Simulation summary

| Formula | Space group | System | Method | Remark | Result |
|---|---|---|---|---|---|
| α-cristobalite SiO2 | P41212 | (100) surface, 10.2 Å film | PBE | - | mean distance to the closest neighbouring atom 1.587 Å; z_max − z_min of the slab's atomic positions 9.377 Å; smallest interatomic separation 1.533 Å |
| Hf2RuNi | P4/mmm | (110) surface, 6.7 Å film | PBEsol | - | mean distance to the closest neighbouring atom 2.666 Å; z_max − z_min of the slab's atomic positions 4.549 Å; smallest interatomic separation 2.563 Å |
| AuAg | P-6m2 | (11-20) slab, 5.8 Å slab | PBE | - | mean distance to the closest neighbouring atom 2.775 Å; z_max − z_min of the slab's atomic positions 4.263 Å; smallest interatomic separation 2.714 Å |
| bcc elemental iron | Im-3m | (001) slab, 14.2 Å slab | PBE | - | mean distance to the closest neighbouring atom 2.447 Å; z_max − z_min of the slab's atomic positions 12.79 Å; smallest interatomic separation 2.440 Å |
| KCaCO3F | P-6m2 | (11-20) slab, 7.7 Å slab | PBE | - | mean distance to the closest neighbouring atom 1.781 Å; z_max − z_min of the slab's atomic positions 7.252 Å; smallest interatomic separation 1.268 Å |
| AuBr | P42/ncm | - | PBE+D3(BJ) | doubtful | mean distance to the closest neighbouring atom 2.485 Å |
| 4H-tin(IV) sulfide | P63mc | 2D sheet, thickness of 2 layers | r2SCAN+D3(BJ) | - | mean distance to the closest neighbouring atom 2.569 Å; thickness between the outermost atoms 8.907 Å; mean interlayer spacing ⟨d⟩ 5.979 Å |
| O3I | P-1 | 2D sheet, thickness of 2 layers | PBE+D3(BJ) | - | mean distance to the closest neighbouring atom 1.869 Å; thickness between the outermost atoms 7.459 Å; mean interlayer spacing ⟨d⟩ 4.910 Å |
| PdNi | R-3m | (10-10) slab, 4.6 Å slab | PBEsol | - | mean distance to the closest neighbouring atom 2.427 Å; z_max − z_min of the slab's atomic positions 3.460 Å; smallest interatomic separation 2.364 Å |
| chalcopyrite MgSiN2 | I-42d | (110) surface, 9.8 Å film | PBEsol | - | mean distance to the closest neighbouring atom 1.799 Å; z_max − z_min of the slab's atomic positions 8.534 Å; smallest interatomic separation 1.642 Å |
| Th2Al | I4/mcm | (101) slab, 4.5 Å slab | r2SCAN | - | mean distance to the closest neighbouring atom 3.053 Å; z_max − z_min of the slab's atomic positions 2.908 Å; smallest interatomic separation 2.951 Å |
| MoRu3 | P63/mmc | (0001) surface, 6.5 Å film | PBEsol | - | mean distance to the closest neighbouring atom 2.588 Å; z_max − z_min of the slab's atomic positions 4.155 Å; smallest interatomic separation 2.568 Å |